{"compound": "amorphous SiO2 with 4.1 OH per nm²", "system": "C atom (in a molecule with no bond to the surface; bonded to 3 H and N; one of 8 alike) of intact adsorbed Mo(NMe2)4, coverage 0.69 per nm²", "method": "r2SCAN ΔSCF on r2SCAN+rVV10 geometries", "remark": "not checked against measurements; one small patch, and a learned potential made the glass; the surface is metastable, as it has a lower form; at best metastable, as a reacted form is lower", "core-level C 1s binding-energy shift (relative to C bonded to 3 H and N in gaseous Mo(NMe2)4) [eV]": 0.30, "initial-state part of the C 1s shift (relative to C bonded to 3 H and N in gaseous Mo(NMe2)4) [eV]": 0.92, "final-state (screening) part of the C 1s shift (relative to C bonded to 3 H and N in gaseous Mo(NMe2)4) [eV]": -0.62}
{"compound": "non-crystalline HfO₂ carrying 6.7 OH per nm² of surface", "system": "C atom (bonded to 3 H and In; one of 3 alike) of intact adsorbed InMe3, surface coverage 0.84 nm⁻²", "method": "r2SCAN ΔSCF on r2SCAN+rVV10 geometries", "remark": "not checked against measurements; one small patch, and a learned potential made the glass", "C 1s XPS chemical shift vs. gas-phase In(CH3)3 (C bonded to 3 H and In) [eV]": -2.08, "initial-state part of the C 1s shift (relative to C bonded to 3 H and In in gaseous InMe3) [eV]": -0.95, "final-state (screening) part of the C 1s shift (relative to C bonded to 3 H and In in gaseous InMe3) [eV]": -1.13}